{"formula": "MoZr2B6", "sg": "No. 191", "case": "Sc substitutional on Zr, 1 in 12", "xc": "PBEsol", "DOS within ~0.4 eV of EF [states/eV per atom]": 0.365}
{"formula": "CoGa3", "sg": "P42/mnm", "xc": "MS2", "DOS within ~0.4 eV of EF [states/eV per atom]": 0.312}
{"formula": "Ba3ZrRu2O9", "sg": "P63/mmc", "case": "P substituting for O (next to 2 Ru), 1 in 18", "xc": "r2SCAN+D3(BJ)-ATM", "DOS within ~0.4 eV of EF [states/eV per atom]": 0.401}
{"formula": "Sr2AuGa4Ge3", "sg": "P-4m2", "case": "neutral Xe interstitial, 40-atom cell", "xc": "r2SCAN+SOC", "DOS within ~0.4 eV of EF [states/eV per atom]": 0.273}
{"formula": "Ti4Nb4Mo7Pb", "sg": "Imma", "case": "far pair", "xc": "r2SCAN", "DOS within ~0.4 eV of EF [states/eV per atom]": 0.939}
{"formula": "ordered In0.75Al0.25As", "sg": "No. 166", "xc": "r2SCAN", "DOS within ~0.4 eV of EF [states/eV per atom]": 0.441}
{"formula": "orthorhombic NiMnGe", "sg": "No. 62", "xc": "r2SCAN", "DOS within ~0.4 eV of EF [states/eV per atom]": 0.435, "near-EF spin polarization [%]": -15.05, "largest local spin magnetic moment μ_spin [μB]": 3.599}
{"formula": "ordered In2Se0.5S0.5", "sg": "No. 6", "xc": "PBEsol", "DOS within ~0.4 eV of EF [states/eV per atom]": 0.286, "In2Se–In2S mixing energy (Cmcm endmembers as reference) [meV atom⁻¹]": 5.265}